Computed values

PBEsol run on trigonal ordered Cd0.75Hg0.25Se0.75Te0.25 (No. 156) finished: elastic constant C44 = 12.17 GPa, Poisson's ratio (Hill average) = 0.370, longitudinal speed of sound in a polycrystal = 3.272 km/s, transverse speed of sound in a polycrystal = 1.488 km/s, elastic Debye temperature = 161.0 K
r2SCAN run on GeTe (P63/mmc) (remark: doubtful: it includes the strain energy of another functional's geometry) finished: energy relative to the rocksalt structure = 64.72 meV/atom